KSrSmBr6 (P-31c) by hybrid DFT (HSE06) (remark: 4f levels left out) => theoretical smallest valence-to-conduction band separation at the same k-point 5.59 eV
SrSc2S4 (No. 63) by hybrid DFT (HSE06) => theoretical smallest valence-to-conduction band separation at the same k-point 2.25 eV, theoretical SOC-corrected band gap 1.83 eV